First-principles data

A two-dimensional (2D) nanosheet of SnS₂ (double layer, interlayer rotation 180°, S at the Sn top site) was studied in r2SCAN+rVV10, where its VBM depth below vacuum equals 7.05 eV.